DFT results

1. clean GaAs(110) surface, surface Ga atom (bonded to 3 As, and to N of the adsorbate; 0.2 Å below the adsorbate-free surface's top heavy atom; one of 2 alike) beside intact adsorbed Sn(NMe2)4, coverage 0.74 × 10¹⁴ cm⁻²: r2SCAN ΔSCF on r2SCAN+rVV10 geometries (remark: its lab check passed, but had no case like this; partly dissociated, with a bond stretched by over 18%) core-level Ga 2p3/2 binding-energy shift (relative to the substrate's own line) -0.07 eV, initial-state part of the Ga 2p3/2 shift (relative to the substrate's own line) -0.32 eV, final-state (screening) part of the Ga 2p3/2 shift (relative to the substrate's own line) 0.25 eV
2. fluorinated β-Ga$_{2}$O$_{3}$(010) bearing 2.9 terminal and 8.7 bridging F per square nanometre, surface Ga atom (bonded to 3 F and 3 O; 1.5 Å below the adsorbate-free surface's top heavy atom) beside reacted SiMe3Cl (split into C3H9Si (on F) and Cl (on Ga)), coverage 0.73 × 10¹⁴ cm⁻²: HSE06 ΔSCF on r2SCAN+rVV10 geometries (remark: its lab check passed, but had no case like this; the surface is metastable, as it has a lower form; other products may be lower) core-level Ga 2p3/2 binding-energy shift (relative to the substrate's own line) -0.12 eV
3. a-InGaZnO$_{4}$ (6.9 OH/nm²), surface Ga atom (bonded to 3 O, and to N of the adsorbate; 1.1 Å below the adsorbate-free surface's top heavy atom) beside intact adsorbed SiH2(NHtBu)2, coverage 0.43 × 10¹⁴ cm⁻²: HSE06 ΔSCF on r2SCAN+rVV10 geometries (remark: its lab check passed, but had no case like this; one small patch, and a learned potential made the glass; the surface is metastable, as it has a lower form; a bond of the surface opens) core-level Ga 2p3/2 binding-energy shift (relative to the substrate's own line) 0.55 eV
4. clean In$_{0.5}$Ga$_{0.5}$As(110) surface, surface Ga atom (bonded to 3 As, and to As of the adsorbate; 0.6 Å below the adsorbate-free surface's top heavy atom) beside intact adsorbed AsH3, coverage 0.69 × 10¹⁴ cm⁻²: r2SCAN ΔSCF on r2SCAN+rVV10 geometries (remark: its lab check passed, but had no case like this; the alloy is an ordered stand-in) core-level Ga 2p3/2 binding-energy shift (relative to the substrate's own line) 0.11 eV, initial-state part of the Ga 2p3/2 shift (relative to the substrate's own line) -0.05 eV, final-state (screening) part of the Ga 2p3/2 shift (relative to the substrate's own line) 0.16 eV